- La7Pb3O2 (space group Cmmm, no. 65): the bands' velocities (r2SCAN, with PBEsol's spin-orbit correction) plasma energy in r2SCAN, with any correction for spin-orbit coupling 3.02 eV
- Th2NiSi3 (space group P-6m2, no. 187): the bands' velocities (r2SCAN, with PBEsol's spin-orbit correction) plasma energy in r2SCAN, with any correction for spin-orbit coupling 2.98 eV
- TaReSi (space group P-62m): the bands' velocities (r2SCAN, with PBEsol's spin-orbit correction) plasma energy in r2SCAN, with any correction for spin-orbit coupling 2.75 eV
- ZrSi2-type HfGe2: the bands' velocities (r2SCAN, with PBEsol's spin-orbit correction) plasma energy in r2SCAN, with any correction for spin-orbit coupling 3.59 eV
- Sc3TlO (space group Pm-3m, no. 221): the bands' velocities (r2SCAN, with PBEsol's spin-orbit correction) plasma energy in r2SCAN, with any correction for spin-orbit coupling 3.43 eV
- HgCd2 (space group I4/mmm, no. 139): the bands' velocities (r2SCAN, with PBEsol's spin-orbit correction) plasma energy in r2SCAN, with any correction for spin-orbit coupling 7.55 eV
- TiSb2 (space group I4/mcm, no. 140): the bands' velocities (r2SCAN, with PBEsol's spin-orbit correction) plasma energy in r2SCAN, with any correction for spin-orbit coupling 1.57 eV
- ThNbSi3 (space group P63/mmc): the bands' velocities (r2SCAN, with PBEsol's spin-orbit correction) plasma energy in r2SCAN, with any correction for spin-orbit coupling 3.11 eV